## methylated amorphous SiO2 as a model for SiOCH, with 2.8 Si–CH3 nm⁻² and 1.4 OH nm⁻², reaction O-H* + MoCl5 → O-MoCl4* + HCl, surface cell area 1.45 nm²
r2SCAN+rVV10 results
remark: one patch of a glass that a learned potential made; the slab may have a lower form
length of the new Mo-O bond in the product: 1.80 Å